Simulation summary

crystal; symmetry; case; functional; remark; result
germanium; -; (C_Ge + H_i) complex, at the measured lattice, charge 0, C3v symmetry, atom: the defect's C, with 1 H and 3 Ge as neighbours; r²SCAN; -; "single-atom (Einstein) wavenumber (stiffest axis, with all other atoms held) 860 cm-1; single-atom (Einstein) wavenumber (middle axis, with all other atoms held) 559 cm-1; single-atom (Einstein) wavenumber (softest axis, with all other atoms held) 559 cm-1"
hexagonal boron nitride; -; (B_N + H_i) complex, at the measured lattice, charge 0, Cs symmetry, atom: the defect's B, with 1 H and 3 B as neighbours; r²SCAN; -; "single-atom (Einstein) wavenumber (stiffest axis, with all other atoms held) 1022 cm-1; single-atom (Einstein) wavenumber (middle axis, with all other atoms held) 1009 cm-1; single-atom (Einstein) wavenumber (softest axis, with all other atoms held) 516 cm-1"
monoclinic gallium oxide; -; (Be_Ga + F_O) complex, charge +1, at a 4-fold site of Ga and a 3-fold site of O, C1 symmetry, atom: the defect's Be, with 3 O and 1 F as neighbours; r²SCAN; a nearby empty level may soften the modes too much; "single-atom (Einstein) wavenumber (stiffest axis, with all other atoms held) 728 cm-1; single-atom (Einstein) wavenumber (middle axis, with all other atoms held) 579 cm-1; single-atom (Einstein) wavenumber (softest axis, with all other atoms held) 413 cm-1"
4H-silicon carbide; -; complex formed by a P-for-Si substitution and a vanadium-for-Si substitution, 4H polytype, charge 0, C1 symmetry, atom: the defect's P, with 4 C as neighbours; r²SCAN; -; "single-atom (Einstein) wavenumber (stiffest axis, with all other atoms held) 539 cm-1; single-atom (Einstein) wavenumber (middle axis, with all other atoms held) 507 cm-1; single-atom (Einstein) wavenumber (softest axis, with all other atoms held) 501 cm-1"
monoclinic ZrO2; P21/c; Cl on O's site, charge -1, at a 3-fold site of O, C1 symmetry, atom: the defect's Cl, with 3 Zr and 8 O as neighbours; PBEsol at r2SCAN's lattice; -; single-atom (Einstein) wavenumber (stiffest axis, with all other atoms held) 419 cm-1